InGaZnO$_4$ in the amorphous phase, O atom (bonded to 2 In and 1 Ga; 2.79 Å from the defect) at interstitial H (charge -1; as H on metal; nearest metals In at 1.7 Å, Ga at 1.9 Å, Ga at 2.9 Å, In at 3.4 Å and In at 3.5 Å); LAK on r²SCAN geometries (remark: such values missed their lab check; a learned potential made the glass; usually not the lowest form at this charge); quadrupole coupling C_Q of ¹⁷O 4.84 MHz